Calculations on the reaction POBr3(g) → POBr2(g) + Br(g) with r2SCAN-D4//ωB97X-D3(BJ) (remark: not checked against measurements) yield a BDE at 0 K of 2.74 eV.
With PBE0-D3(BJ)//ωB97X-D3(BJ), we obtain for the reaction C2F5CH2OH(g) → C2F5(g) + CH2OH(g) (parent molecule: 2,2,3,3,3-pentafluoro-1-propanol) (remark: not checked against measurements) a BDE at 0 K of 3.71 eV.
Calculations on the Σ97 (5 5 12)[1-10] symmetric tilt grain boundary in bcc W with PBEsol (remark: not checked against measurements) yield an interfacial work of separation of 5.87 J/m2.
Calculations on the reaction Ru(PhEt)(Et-chd) → Ru(PhEt)* + Et-chd (Ru(PhEt)(Et-chd) = (1-ethyl-1,4-cyclohexadiene)(ethylbenzene)ruthenium) on hydroxylated m-ZrO2(-111) with 4.5 bridging OH/nm² (A = 1.33 nm², P = 10 Pa) with transition-state theory on rev-vdW-DF2//r2SCAN+rVV10 (remark: not checked against measurements; a structure isn't fully relaxed; with estimated vibrations) yield an E_A (Arrhenius) for volatile product desorption at 250 °C of 0.43 eV and a base-10 logarithm of the product desorption rate constant in s⁻¹ at 250 °C of 10.6.
With PBEsol, we obtain for Ba2HfO4 in the Ruddlesden-Popper structure (monodomain epitaxial (001) film, misfit strain -2%, I4/mmm symmetry, a ≤ b in the ideal RP setting, at 0 K and constant strain) (remark: not checked against measurements) a directionally averaged static relative permittivity ε_r of 27.6, a through-thickness static relative permittivity of 22.6, a zero-frequency relative permittivity along a of 30.1, a static dielectric constant along b of 30.1 and a static relative permittivity along the c axis of 22.6.
Calculations on a Si atom (bonded to 4 O at 1.60 to 1.63 Å; 2.2 Å into the amorphous SiO2 from the Si/SiO2 interface at the channel's lower face) in a stack of HfO2/SiO2 on Si(001) (model 2) with r2SCAN ΔSCF on HSE06 geometries (remark: atoms' shifts narrowly missed their lab check; one small model of the interface; the frozen core made Si's shifts 12% too large in test molecules; includes this model's interface dipole) yield a Si 2p BE shift (reference: mean Si⁰ peak position inside the Si layer) of 3.77 eV.
Calculations on a Mg_C center in 4H-SiC (4H phase, quasicubic C site, charge-neutral, Mg displaced into an interstitial–vacancy-like configuration) with PBEsol (remark: from a small supercell, whose images affect the defect strongly) yield an interatomic distance between Mg and the closest of the carbon atoms neighboring it or its unrelaxed position of 2.08 Å, a stretching constant k(Mg–C) for the nearest C among atoms neighboring Mg or its starting site of 6.5 eV/Å², a distance r(Mg–C) for the 2nd to 3rd nearest of the C atoms adjacent to Mg or to its site before relaxation of 2.12 Å, a k_stretch(Mg–C) for the 2nd–3rd nearest C neighbouring Mg or its starting site of 5.0 eV/Å², a Mg–Si distance for the 2 nearest Si atoms among the neighbors of Mg and of its initial site of 2.26 Å and a Mg–Si stretching force constant for the 2 nearest Si atoms among the neighbors of Mg and of its initial site of 12.0 eV/Å².
With DD-r2SCAN, we obtain for N on O's site in monoclinic HfO2 (P21/c) (on the O site with 3 Hf neighbours at a mean 2.08 Å, net spin 1 μB at charge +4 and 0 μB at charge +3, in a metastable form at charge +3) (remark: it has rearranged away from the named sites; one charge is never the lowest (negative U); such values missed their lab check) a vertical emission energy for radiative electron capture at charge state +4 of 2.62 eV and an E_abs for electron photoemission to the conduction band from q = +3 (vertical) of 6.32 eV.